a vacuum-separated HfO₂ (100) slab containing 6 cation planes and constructed from the non-centrosymmetric orthorhombic structure (space group Pca2_1) (polar c direction, ε_∥ = +1.5% (biaxial), both faces bare) was studied in r2SCAN+rVV10 (remark: not checked against measurements; it may have no barrier to the lower form; only metastable), where its normalised mid-film polar displacement δ/δ_bulk along the bulk displacement direction equals 84 %, its in-plane polar displacement of cations relative to anions at the film centre (magnitude) equals 0.234 Å and its out-of-plane cation–anion polar displacement magnitude δ_⊥ at the film center equals 0.000 Å.

Within r2SCAN+rVV10, a free-standing (100) film of 6 cation layers cut from polar orthorhombic (Pca21) ZrO2 (polar axis c, with 1 HF taken up on each face per 26 Å² cell) (remark: not checked against measurements) is found to have a normalised mid-film polar displacement δ/δ_bulk along the bulk displacement direction of 94 %, an in-plane polar displacement of cations relative to anions at the film centre (magnitude) of 0.271 Å and an out-of-plane cation–anion polar displacement magnitude δ_⊥ at the film center of 0.000 Å.

Within r2SCAN+rVV10, a free-standing (011) film of 12 cation layers cut from polar orthorhombic (Pca21) Hf0.5Zr0.5O2 (polar axis c, Hf and Zr in alternate planes, with 1 × (F⁻ added on the positive face and O replaced by F on the negative face) per 37 Å² cell) (remark: not checked against measurements) is found to have a normalised mid-film polar displacement δ/δ_bulk along the bulk displacement direction of 104 %, an in-plane polar displacement of cations relative to anions at the film centre (magnitude) of 0.203 Å and a polar shift of the cation sublattice against the anion sublattice at the slab center, toward the positive face of 0.219 Å.

Within r2SCAN+rVV10, an isolated AlN(10-10) slab of 6 cation planes built from the P6_3mc wurtzite phase (2×1 slab model with a 31 Å² cross section, 3 H₂O added to each of its two faces) (remark: not checked against measurements) is found to have a normalised mid-film polar displacement δ/δ_bulk along the bulk displacement direction of 100 %, an in-plane polar displacement of cations relative to anions at the film centre (magnitude) of 0.588 Å and an out-of-plane cation–anion polar displacement magnitude δ_⊥ at the film center of 0.000 Å.